DFT results

Compound	Theory	Remark	Relative energy of substitutional Zr, referenced to the most stable Zr state there [eV]	Excess energy of the Zr_Mo–V_Mo defect complex over the most favorable Zr state there [eV]
volume diffusion of zirconium in molybdenum	r2SCAN meta-GGA	this method missed its lab check	0.00	2.87